At the GGA-PBEsol level, NbCr3C4 (niobium chromium carbide) (Pm-3m, no. 221) (-3% biaxial strain in the (001) plane) shows an E(ε) − E(0) of 33.93 meV/atom and a mean in-plane stress σ∥ (positive = tensile) of -22.45 GPa.